DFT results

GeSi2C2Sn (P3m1), (11-20) surface, 5.2 Å film
functional: PBE+D3(BJ)
remark: doubtful: the gap is so narrow that the bands may be crossed or inverted
theoretical energy gap: 0.06 eV

AlIn2GaO6 (R3)
functional: HSE06@PBE
theoretical energy gap: 3.47 eV